DFT results

Q: What does r2SCAN + transition-state theory give for an O vacancy occupied by a single H atom in amorphous In-Sn-Zn-O (In:Sn:Zn = 4:1:1) (averaged over sites) (remark: a learned potential made the glass; not checked against measurements; in r2SCAN it would probably ionise first at some sites)?
A: The log10 of the lowest-barrier hop's rate per second (charge +1, from H on metal to a hydroxyl, at 100 °C) is 1.9, the log10 of the lowest-barrier hop's rate per second (charge +1, from H on metal to a hydroxyl, at 250 °C) is 5.1 and the log10 of the lowest-barrier hop's rate per second (charge +1, from H on metal to a hydroxyl, at 400 °C) is 7.0.

Task: estimate the PBEsol on HSE06 geometries result for S on N's site next to a vacancy of Al in wurtzite AlN (P63mc) (charge -1, spin 1/2, about C1 symmetry, nucleus: Al with 3 N at 1.86 to 1.88 Å and 1 S at 2.23 Å, 5.16 Å from the atom with the most spin) (remark: rough, as it's sensitive to the k-mesh; the isotropic part lacks core polarization).
Answer: isotropic ²⁷Al hyperfine coupling a 3.56 MHz and axial ²⁷Al hyperfine coupling b (A∥ = a + 2b) 1.93 MHz

Q: What does HSE06 hybrid DFT give for substitutional aluminum neighboring substitutional indium in germanium (Ge) (spin magnetic moments of 0 and 1 μB in charge states 0 and -1, respectively) (remark: the pair isn't bound at some charges)?
A: The transition level above valence band (0/-1) is 0.13 eV and the transition level below conduction band (0/-1) is 0.66 eV.

Task: estimate the HSE06 on r2SCAN geometries result for a Zn atom (with a share of the trapped electrons; neighbours O at 1.88 and 1.95 Å; nearest metal Zn at 2.44 Å; 2.88 Å from the defect) at an O vacancy holding one H (charge -1; as H on metal; the missing O was bonded to 4 Zn; nearest metals Zn at 1.8 Å, Zn at 1.8 Å, Zn at 2.0 Å, Zn at 2.1 Å and Zn at 2.9 Å) in amorphous InZnO_x (In/Zn = 1/2) (remark: such values missed their lab check; a learned potential made the glass; it may ionize in a larger cell; metals trap two of the electrons, and in HSE06 such forms are almost never as stable as charge +1).
Answer: quadrupole coupling C_Q of ⁶⁷Zn 47.4 MHz and field-gradient asymmetry η 0.54